Computed values

Within r2SCAN+rVV10, the reaction Si-N + H2 → Si-H + H-N of one molecule with one Si-N bond in hydrogenated amorphous silicon carbonitride (a-SiCN:H, 39 at.% H, Si₃₆N₂₂C₂₈H₅₄ cell) (at one representative 1.73 Å Si–N bond, attacked Si coordinated by 2 N and 2 C, leaving N by 1 H and 2 Si at 121° and 123° to that bond) (remark: not checked against measurements; the glass is a bond-switching model) is found to have an energy of the molecule beside the bond before it reacts (relative to the free gas and the empty glass) of -0.05 eV.
The reaction Si-Si + H2O → Si-OH + H-Si of one molecule with one Si-Si bond in Si₅₂N₅₆H₁₆ model of Si-rich a-SiN:H with 13% hydrogen content (one 2.26 Å bond screened for low saddle-point energy, nearest neighbours 3 N plus 1 Si for the attacked Si and 3 N plus 1 Si for the leaving Si, whose remaining bonds lie 96°, 109° and 122° from this one) was studied in rev-vdW-DF2 on r2SCAN+rVV10 geometries (remark: not checked against measurements; the glass is a bond-switching model), where its energy of the molecule beside the bond before it reacts (relative to the free gas and the empty glass) equals -0.54 eV.
The reaction Si-C + HF → Si-F + H-C of one molecule with one Si-C bond in Si₄₂C₁₀O₆₄ model of amorphous silicon oxycarbide containing 9 at.% carbon and no hydrogen (at one bond of length 1.97 Å chosen for a low saddle-point energy, nearest neighbours 2 O and 2 C for the attacked Si and 4 Si for the leaving C (at 84°, 104° and 129° relative to the bond)) was studied in r2SCAN+rVV10 (remark: not checked against measurements; the glass is a bond-switching model), where its energy of the molecule beside the bond before it reacts (relative to the free gas and the empty glass) equals -0.56 eV.
Within r2SCAN+rVV10, the reaction P-O + H2O → P-OH + H-O of one molecule with one P-O bond in B/P co-doped amorphous silica (3 B and 2 P per 14 Si, Si₂₈B₆P₄O₇₅ supercell) (local geometry of one site picked for a low-energy final state: 1.58 Å bond from the attacked P (4 O ligands) to the leaving O (bound to 1 P and 1 Si, 122° apart)) (remark: not checked against measurements; the glass is a bond-switching model) is found to have an energy of the molecule beside the bond before it reacts (relative to the free gas and the empty glass) of -0.62 eV.
The reaction Si-O + H2O → Si-OH + H-O of one molecule with one Si-O bond in a-SiOₓ (x = 1.5, Si₄₄O₆₆ model) (for one 1.65 Å bond between the attacked Si (bound to 3 O, 1 Si) and the leaving O (bound to 2 Si, bond angle 121°), selected for a low-energy transition state) was studied in PBE0-D3(BJ) on r2SCAN+rVV10 geometries (remark: not checked against measurements; the glass is a bond-switching model), where its energy of the molecule beside the bond before it reacts (relative to the free gas and the empty glass) equals -0.42 eV.
The reaction Si-O + NH3 → Si-NH2 + H-O of one molecule with one Si-O bond in carbon-doped oxide (SiCOH) with one CH3 for every three Si (amorphous Si₃₀C₁₀O₅₅H₃₀ model) (for one representative 1.62 Å Si–O bond, attacked Si coordinated by 4 O, leaving O by 2 Si, Si–O–Si angle 137°) was studied in PBE0-D3(BJ) on r2SCAN+rVV10 geometries (remark: not checked against measurements; the glass is a bond-switching model), where its energy of the molecule beside the bond before it reacts (relative to the free gas and the empty glass) equals -0.26 eV.
Within r2SCAN on r2SCAN+rVV10 geometries, the reaction Si-O + NH3 → Si-NH2 + H-O of one molecule with one Si-O bond in non-crystalline SiO₂ of normal mass density from a bond-switching simulation (for one representative 1.62 Å Si–O bond, attacked Si coordinated by 4 O, leaving O by 2 Si, Si–O–Si angle 157°) (remark: not checked against measurements; the glass is a bond-switching model) is found to have an energy of the molecule beside the bond before it reacts (relative to the free gas and the empty glass) of -0.01 eV.
The reaction Si-O + NH3 → Si-NH2 + H-O of one molecule with one Si-O bond in FSG (SiOF) with 7 at.% F (modeled as Si₃₆F₈O₆₈) (for one representative 1.62 Å Si–O bond, attacked Si coordinated by 4 O, leaving O by 2 Si, Si–O–Si angle 150°) was studied in r2SCAN on r2SCAN+rVV10 geometries (remark: not checked against measurements; the glass is a bond-switching model), where its energy of the molecule beside the bond before it reacts (relative to the free gas and the empty glass) equals -0.17 eV.
The reaction Si-O + HBr → Si-Br + H-O of one molecule with one Si-O bond in Si₂₇C₁₈O₄₅H₅₄ model of organosilicate glass (SiCOH) with a methyl-to-silicon ratio of 2:3 (for one representative 1.62 Å Si–O bond, attacked Si coordinated by 4 O, leaving O by 2 Si, Si–O–Si angle 139°) was studied in r2SCAN on r2SCAN+rVV10 geometries (remark: not checked against measurements; the glass is a bond-switching model), where its energy of the molecule beside the bond before it reacts (relative to the free gas and the empty glass) equals -0.13 eV.
The reaction Si-Si + H2 → Si-H + H-Si of one molecule with one Si-Si bond in hydrogenated a-Si containing 10 atomic percent hydrogen (represented by H₁₂Si₁₀₈) (at one 2.37 Å bond selected for its low-energy transition state, attacked Si coordinated to 4 Si, leaving Si to 4 Si at 84°, 121° and 131° to that bond) was studied in PBE0-D3(BJ) on r2SCAN+rVV10 geometries (remark: not checked against measurements; a learned potential made the glass; some cells of the glass have a lower form), where its energy of the molecule beside the bond before it reacts (relative to the free gas and the empty glass) equals 0.09 eV.
The reaction Ti-O + NH3 → Ti-NH2 + H-O of one molecule with one Ti-O bond in TiO₂ in the amorphous state (for cleavage of one 1.92 Å bond selected for a low transition-state energy, where the attacked Ti has 5 O neighbors and the departing O has 3 Ti neighbors, with angles of 105° and 114° to the bond at that O) was studied in r2SCAN+rVV10 (remark: not checked against measurements; a learned potential made the glass; other bonds change too; the search is unsure in glasses with a metal), where its energy of the molecule beside the bond before it reacts (relative to the free gas and the empty glass) equals -0.60 eV.
Within rev-vdW-DF2 on r2SCAN+rVV10 geometries, the reaction Si-C + HF → Si-F + H-C of one molecule with one Si-C bond in Si₄₀C₄₄H₆₀ model of a-SiC:H at 42 at% H (one representative site: d(Si–C) = 1.89 Å, attacked Si neighbors 4 C, leaving C neighbors 2 H + 2 Si, ∠Si–C–X = 105°, 107°, 115° from this bond) (remark: not checked against measurements; the glass is a bond-switching model) is found to have an energy of the molecule beside the bond before it reacts (relative to the free gas and the empty glass) of -0.24 eV.
The reaction Si-O + NH3 → Si-NH2 + H-O of one molecule with one Si-O bond in MgSiO₃ in the amorphous state (at one 1.56 Å bond picked for a low transition state and for a low product, with the attacked Si bonded to 4 O, and the leaving O to 1 Si and 1 Mg at an angle of 135° to the bond) was studied in r2SCAN+rVV10 (remark: not checked against measurements; a learned potential made the glass; other bonds change too; the search is unsure in glasses with a metal), where its energy of the molecule beside the bond before it reacts (relative to the free gas and the empty glass) equals -1.22 eV.
The reaction P-O + H2 → P-H + H-O of one molecule with one P-O bond in amorphous phosphosilicate with a 1:8 phosphorus-to-silicon atom ratio (represented by Si₃₂P₄O₇₄) (one representative 1.57 Å P–O bond in a 153° P–O–Si linkage, with 4 O ligands on the attacked P and 1 P and 1 Si on the leaving O) was studied in rev-vdW-DF2 on r2SCAN+rVV10 geometries (remark: not checked against measurements; the glass is a bond-switching model), where its energy of the molecule beside the bond before it reacts (relative to the free gas and the empty glass) equals -0.14 eV.
Within r2SCAN+rVV10, the reaction Si-N + H2O → Si-OH + H-N of one molecule with one Si-N bond in Si₄₄N₆₂H₂₆ supercell representing amorphous SiN:H with 20 at% H (for one representative 1.76 Å Si–N bond, attacked Si coordinated by 4 N, leaving N by 3 Si, at 120° and 122° to the breaking bond) (remark: not checked against measurements; the glass is a bond-switching model) is found to have an energy of the molecule beside the bond before it reacts (relative to the free gas and the empty glass) of -0.37 eV.
The reaction Si-N + H2 → Si-H + H-N of one molecule with one Si-N bond in Si₃N₄ in the amorphous state (for one representative 1.74 Å Si–N bond, attacked Si coordinated by 4 N, leaving N by 3 Si, at 109° and 130° to the breaking bond) was studied in rev-vdW-DF2 on r2SCAN+rVV10 geometries (remark: not checked against measurements; a learned potential made the glass), where its energy of the molecule beside the bond before it reacts (relative to the free gas and the empty glass) equals 0.70 eV.
The reaction Ti-O + H2O → Ti-OH + H-O of one molecule with one Ti-O bond in SrTiO₃ in the amorphous state (one site chosen for a low-lying TS, bond length 1.76 Å, attacked Ti neighbors: 5 O, leaving O neighbors: 1 Ti + 2 Sr, angles to the bond: 96°, 141°) was studied in rev-vdW-DF2 on r2SCAN+rVV10 geometries (remark: not checked against measurements; a learned potential made the glass; other bonds change too; the search is unsure in glasses with a metal), where its energy of the molecule beside the bond before it reacts (relative to the free gas and the empty glass) equals -0.43 eV.
Within r2SCAN on r2SCAN+rVV10 geometries, the reaction Si-H + HF → Si-F + H2 of one molecule with one Si-H bond in hydrogenated amorphous silicon carbonitride (a-SiCN:H, 21 at.% H, Si₄₆N₃₂C₂₆H₂₈ cell) (local environment of one 1.49 Å bond selected for an energetically low transition state: target Si linked to 1 H, 1 N and 2 C, outgoing H to 1 Si) (remark: not checked against measurements; the glass is a bond-switching model; other bonds change too; this glass's gap and easiest reactions may be those of defects) is found to have an energy of the molecule beside the bond before it reacts (relative to the free gas and the empty glass) of -0.31 eV.
Within PBE0-D3(BJ) on r2SCAN+rVV10 geometries, the reaction Si-O + H2O → Si-OH + H-O of one molecule with one Si-O bond in Si₄O₅N₂ in the amorphous state (one site picked for a low-lying TS, d(Si–O) = 1.65 Å, ∠Si–O–Si = 91°, attacked Si bound to 2 O + 2 N, leaving O to 2 Si) (remark: not checked against measurements; a learned potential made the glass) is found to have an energy of the molecule beside the bond before it reacts (relative to the free gas and the empty glass) of -0.28 eV.
Within r2SCAN on r2SCAN+rVV10 geometries, the reaction Si-O + HCl → Si-Cl + H-O of one molecule with one Si-O bond in carbon-bridged OSG (SiCOH) with bridging CH₂:O = 1:3 (model Si₃₂C₁₆O₄₈H₃₂) (for one reaction site picked to give a low-energy product, where O joining 2 Si at 148° is displaced from Si bonded to 3 O and 1 C, breaking a 1.63 Å bond) (remark: not checked against measurements; the glass is a bond-switching model) is found to have an energy of the molecule beside the bond before it reacts (relative to the free gas and the empty glass) of 0.09 eV.
The reaction B-N + NH3 → B-NH2 + H-N of one molecule with one B-N bond in SiBCN glass (H atomic fraction 8%, model stoichiometry Si₂₈B₂₄N₅₄C₈H₁₀) (at one reaction site screened for a low transition-state energy, with a 1.46 Å bond, first shell of attacked B: 1 N and 2 C, of leaving N: 1 B and 2 Si at 98° and 130° from that bond) was studied in r2SCAN on r2SCAN+rVV10 geometries (remark: not checked against measurements; the glass is a bond-switching model; this glass's gap and easiest reactions may be those of defects), where its energy of the molecule beside the bond before it reacts (relative to the free gas and the empty glass) equals -1.03 eV.
The reaction Si-O + HF → Si-F + H-O of one molecule with one Si-O bond in Zn₂SiO₄ in the amorphous state (one site chosen for a low-lying TS, bond length 1.64 Å, attacked Si neighbors: 4 O, leaving O neighbors: 1 Si + 2 Zn, angles to the bond: 108°, 125°) was studied in PBE0-D3(BJ) on r2SCAN+rVV10 geometries (remark: not checked against measurements; a learned potential made the glass; other bonds change too; the search is unsure in glasses with a metal; the molecule is no longer intact at the start; includes a lasting rearrangement of the glass), where its energy of the molecule beside the bond before it reacts (relative to the free gas and the empty glass) equals -0.83 eV.
The reaction Hf-O + H2O → Hf-OH + H-O of one molecule with one Hf-O bond in HfO₂ in the amorphous state (for one representative 2.48 Å Hf–O bond, attacked Hf coordinated by 7 O, leaving O by 3 Hf, at 96° and 138° to the breaking bond) was studied in r2SCAN+rVV10 (remark: not checked against measurements; a learned potential made the glass; other bonds change too; the search is unsure in glasses with a metal; includes a lasting rearrangement of the glass), where its energy of the molecule beside the bond before it reacts (relative to the free gas and the empty glass) equals 2.72 eV.
The reaction Zn-O + H2O → Zn-OH + H-O of one molecule with one Zn-O bond in InGaZnO₄ in the amorphous state (for a single typical 1.89 Å bond, target Zn 4-fold coordinated by O, leaving O attached to 2 Ga and 1 Zn at 114° and 128° to the bond) was studied in r2SCAN+rVV10 (remark: not checked against measurements; a learned potential made the glass; other bonds change too; the search is unsure in glasses with a metal), where its energy of the molecule beside the bond before it reacts (relative to the free gas and the empty glass) equals -0.15 eV.
The reaction Ge-O + HF → Ge-F + H-O of one molecule with one Ge-O bond in GeO₂ in the amorphous state (for one 1.73 Å Ge–O bond chosen for its low-energy transition state, attacked Ge coordinated by 4 O, leaving O by 2 Ge, Ge–O–Ge angle 130°) was studied in r2SCAN+rVV10 (remark: not checked against measurements; a learned potential made the glass), where its energy of the molecule beside the bond before it reacts (relative to the free gas and the empty glass) equals -0.70 eV.
The reaction Al-O + H2O → Al-OH + H-O of one molecule with one Al-O bond in Al₃O₃N in the amorphous state (one representative bond, length 1.72 Å, reacting Al center with 3 O and 1 N neighbors, departing O with 3 Al at 109° and 144° relative to the bond) was studied in rev-vdW-DF2 on r2SCAN+rVV10 geometries (remark: not checked against measurements; a learned potential made the glass; other bonds change too; the search is unsure in glasses with a metal; includes a lasting rearrangement of the glass), where its energy of the molecule beside the bond before it reacts (relative to the free gas and the empty glass) equals 1.35 eV.
Within r2SCAN+rVV10, the reaction La-O + NH3 → La-NH2 + H-O of one molecule with one La-O bond in LaAlO₃ in the amorphous state (for cleavage of one 2.28 Å bond selected for a low transition-state energy, where the attacked La has 6 O neighbors and the departing O has 3 La neighbors, with angles of 103° and 114° to the bond at that O) (remark: not checked against measurements; a learned potential made the glass; other bonds change too; the search is unsure in glasses with a metal) is found to have an energy of the molecule beside the bond before it reacts (relative to the free gas and the empty glass) of -0.92 eV.
The reaction Mg-O + H2O → Mg-OH + H-O of one molecule with one Mg-O bond in MgAl₂O₄ in the amorphous state (one representative site: d(Mg–O) = 2.05 Å, attacked Mg neighbors 5 O, leaving O neighbors 3 Al + 1 Mg, ∠Mg–O–X = 96°, 111°, 114° from this bond) was studied in rev-vdW-DF2 on r2SCAN+rVV10 geometries (remark: not checked against measurements; a learned potential made the glass; other bonds change too; the search is unsure in glasses with a metal), where its energy of the molecule beside the bond before it reacts (relative to the free gas and the empty glass) equals 1.23 eV.